First-principles data

1. Sc2MgAu2Zn2Al (P-4m2, no. 115): r2SCAN meta-GGA modulus of the gold nuclear quadrupole coupling e²Qq/h 28.7 MHz, highest ν_NQR(Au) 14.7 MHz, EFG asymmetry (Zn) 0.06
2. MnO (100) [Fm-3m] covered by AuSn (10-11) [P63/mmc]: r2SCAN+rVV10 (remark: this method failed a lab check: work of separation) ideal work of separation (W_sep) 0.87 J m-2
3. YNi4Pt8 intermetallic (I4/mmm, no. 139): r2SCAN + SOC local orbital moment on Y for spin quantisation along the c axis -0.008 μB, local orbital moment on Ni for spin quantisation along the c axis -0.014 μB, orbital moment of Y for a-axis magnetisation -0.005 μB, orbital moment of Ni for a-axis magnetisation 0.014 μB
4. Na2GaMoF8 (Cmmm): r2SCAN + SOC Mo orbital moment for magnetization along the b axis -0.080 μB, orbital moment of Mo for a-axis magnetisation -0.074 μB
5. Zn (0001)/α-cristobalite-type SiO2 (001): r2SCAN+rVV10 interlayer distance at the interface 2.72 Å
6. KLiCuF6 (C2/m): r2SCAN meta-GGA electron effective mass along [100] 1.2 m_0, electron effective mass perpendicular to the ab plane 38 m_0
7. ordered BeTe0.6Se0.4 (I-4m2, no. 119): r2SCAN + SOC thermopower S (undoped, a direction, 900 K) -277 μV K⁻¹, intrinsic Seebeck coefficient along the c axis at 900 K -289 μV K⁻¹
8. hafnium iron gallium boride Hf2Fe5GaB2 (Pbam, no. 55): r2SCAN + SOC magnetocrystalline anisotropy constant 0.93 MJ/m³, magneto-crystalline anisotropy energy E_MCA 0.14 meV per magnetic atom